DFT results

compound & space group & system & method & remark & EA [eV] & experimental value \\
\hline
HgRb2O2(110) slab & I4/mmm & slab thickness = 11.6 Å & r2SCAN+D4 & - & 1.37 & - \\
NaCd2InS4 & I-42m & (100) surface, 12.1 Å film & r2SCAN meta-GGA & - & 4.31 & - \\
AlInAsSb(11-20) slab & P3m1 & slab thickness = 6.5 Å & HLE16 & - & 4.93 & - \\
VCs2OF5(100) slab & I4mm & slab thickness = 6.2 Å & HSE06 hybrid DFT & - & 4.03 & - \\
Al2CuAgSe4(100) slab & I-42m & slab thickness = 11.2 Å & DFT (PBEsol) & - & 5.06 & - \\
SnAg2BaS2Se2(100) slab & C2 & slab thickness = 8.2 Å & mBEEF & - & 4.00 & - \\
Ga3P2As(100) slab & C2/m & slab thickness = 11.8 Å & OFR2 & - & 3.89 & - \\
HgAg2SiSeTe3(010) slab & Cm & slab thickness = 13.1 Å & r2SCAN meta-GGA & - & 4.57 & - \\
Te(010) slab & P2_12_12_1 & slab thickness = 8.5 Å & r2SCAN meta-GGA & - & 4.06 & Te (P3121): electron affinity 4.6 eV \\
InP & - & (110)-oriented film, about 10 Å thick, with arsenic in place of the outermost phosphorus & rMS-RPBEl & - & 3.80 & - \\
Hg4CdS2Se3(100) slab & I-4m2 & slab thickness = 4.3 Å & r2SCAN meta-GGA & - & 4.12 & - \\
β-cristobalite-type GeO2 & I-42d & (110) surface, 5.4 Å film & DFT (PBEsol) & - & 5.72 & - \\
Ge9C & - & (010)-oriented film, about 8 Å thick, with silicon in place of the outermost germanium & MS-PBEl & - & 4.60 & - \\
RhAgCs2F6(110) slab & Fm-3m & slab thickness = 12.4 Å & MS1 & - & 3.67 & - \\
PbCoO6At(11-20) slab & P312 & slab thickness = 7.8 Å & HSE06 hybrid DFT & - & 6.01 & - \\
Pb4O2SBr2 & C2/m & (010) surface, 6.1 Å film & HISS & - & 3.28 & - \\
Mg2AgInSe4 & Cm & (010) surface, 10.6 Å film & r2SCAN meta-GGA & - & 4.23 & - \\
In2Po5 & C2/m & nanosheet, 2-layer stack & r2SCAN+D4 & - & 3.89 & - \\
AlCdCuTe3(010) slab & Cm & slab thickness = 6.5 Å & HISS & - & 3.96 & - \\
Mn2PbCl6(11-20) slab & P-31m & slab thickness = 6.4 Å & HISS & - & 3.03 & - \\
BiIn2O5(110) slab & C2/c & slab thickness = 10.0 Å & r2SCAN meta-GGA & doubtful: the cells may differ in a second way, such as a distortion that only some of them made, so their differences needn't come from the stated change & 5.35 & - \\
Ta2MnF12 & - & nanosheet & HSE06 hybrid DFT & - & 3.63 & - \\
CuCd2InSe4 & Cm & (010) surface, 4.2 Å film & HISS & - & 3.56 & - \\
IrAsTe(001) slab & P2_13 & slab thickness = 15.4 Å & mBEEF & - & 4.83 & - \\
SnZnTe2 & - & neutral Te vacancy (next to 3 Sn) in a sheet, 36-atom cell & HISS & doubtful & 5.22 & - \\
Hf5S6Se4 & C2/m & nanosheet, 1 layer thick & HSE06+D3(BJ) & - & 4.83 & - \\
CaKBr3(10-11) slab & R-3 & slab thickness = 12.5 Å & DFT-LDA & - & 2.50 & - \\
hexagonal delafossite CuYO2(11-20) slab & - & slab thickness = 3.5 Å & HSE06 hybrid DFT & - & 2.00 & - \\
Sn2CdTe3(100) slab & I4/mmm & slab thickness = 8.8 Å & r2SCAN meta-GGA & - & 4.23 & - \\
Ga3AlN2As2 & Cm & (010) surface, 3.5 Å film & r2SCAN+SOC & - & 3.05 & - \\
Cd2MgO3(100) slab & Cmc2_1 & slab thickness = 5.3 Å & DFT-LDA & - & 4.78 & - \\
Zn2Hg2MgTe5(11-20) slab & R3m & slab thickness = 4.5 Å & r2SCAN meta-GGA & - & 3.40 & - \\